Calculations on monoclinic CrYSiO₅ (C2/c) with r²SCAN+U yield a calculated E_g (direct) of 2.99 eV. Calculations on KCdAlSb2 (Cmme) with HSE06 hybrid DFT yield a calculated E_g (direct) of 0.58 eV. With HSE06 hybrid DFT, we obtain for Ra2LaBiO6 (C2/m) a calculated E_g (direct) of 3.90 eV and a density ρ of 8.55 g/cm3. With HSEsol, we obtain for hexagonal Cs₃Se₂Cl (P-62m) a calculated E_g (direct) of 1.98 eV, a density ρ of 3.75 g/cm3 and a formation energy with respect to competing phases of 60 meV/atom. Calculations on orthorhombic mercuric sulfate (Pmn2₁) with r²SCANh yield a calculated E_g (direct) of 3.45 eV, a density ρ of 6.44 g/cm3 and a formation energy with respect to competing phases of -69 meV/atom. Measurements on it find a density of 6.47 g/cm³ (rhombic, 293 K). With r²SCAN+U, we obtain for tetragonal TcTi₂O₆ (P4₂/mnm) a calculated E_g (direct) of 1.40 eV. With HSE06 hybrid DFT, we obtain for monoclinic HgPbF₃ (C2/m) a calculated E_g (direct) of 3.97 eV, a density ρ of 8.55 g/cm3 and a formation energy with respect to competing phases of 51 meV/atom. Calculations on orthorhombic MoVFeO₇ (Pmn2₁) with r²SCAN+U yield a calculated E_g (direct) of 2.53 eV. With HSE06 hybrid DFT, we obtain for tetragonal LiCAF (P4₂nm) a calculated E_g (direct) of 9.58 eV, a density ρ of 2.89 g/cm3 and a formation energy with respect to competing phases of 53 meV/atom. Measurements on LiCaAlF6 (P-31c) find an optical gap of 10.7 eV (optical absorption edge). Measurements on LiCaAlF6 (trigonal, P-31c) find a density of 2.99 g/cm³ (300 K). Calculations on hexagonal Li₅AsTe (P6₃/mmc) with HSE06 hybrid DFT yield a calculated E_g (direct) of 2.95 eV. Calculations on trigonal InNaRb₂F₆ (P-3m1) with PBE0 yield a calculated E_g (direct) of 8.03 eV and a density ρ of 3.53 g/cm3. With HSE06 hybrid DFT, we obtain for monoclinic copper(III) oxide (P2₁/m) a calculated E_g (direct) of 1.41 eV. With r2SCAN meta-GGA, we obtain for tetragonal Cu₂LiPS₄ (I-4) (without spin polarization) a calculated E_g (direct) of 1.69 eV. With HSE06 hybrid DFT, we obtain for tetragonal WBe₂SrO₆ (I4₁/a) a calculated E_g (direct) of 4.88 eV and a calculated electronic band gap E_g with SOC included of 4.79 eV. Calculations on MgZrF6 (Fm-3m) with HSE06 hybrid DFT yield a calculated E_g (direct) of 9.23 eV, a density ρ of 2.99 g/cm3 and a formation energy with respect to competing phases of -51 meV/atom. With r²SCAN+rVV10, we obtain for CaMgP2Se6 (R3) a calculated E_g (direct) of 2.48 eV.